amorphous Hf59Al41 oxynitride with 49% N by r2SCAN+rVV10 (remark: a learned potential made the glass; this method failed its lab check; its conductivities tend to be low) => κ_AF at 300 K 0.779 W/(m·K), coefficient of thermal diffusivity at 300 K 0.317 mm²/s
amorphous Ge48Te29Se23 (at.%) by r2SCAN+rVV10 (remark: a learned potential made the glass; this method failed its lab check; its conductivities tend to be low) => κ_AF at 300 K 0.183 W/(m·K), coefficient of thermal diffusivity at 300 K 0.131 mm²/s
amorphous Al0.45Sr0.27Si0.23Ba0.05O0.85N0.4 by r2SCAN+rVV10 (remark: a learned potential made the glass; this method failed its lab check; its conductivities tend to be low) => κ_AF at 300 K 0.756 W/(m·K), coefficient of thermal diffusivity at 300 K 0.376 mm²/s
amorphous Si0.82Zr0.18O0.49N by r2SCAN+rVV10 (remark: a learned potential made the glass; this method failed its lab check; its conductivities tend to be low) => κ_AF at 300 K 1.06 W/(m·K), coefficient of thermal diffusivity at 300 K 0.514 mm²/s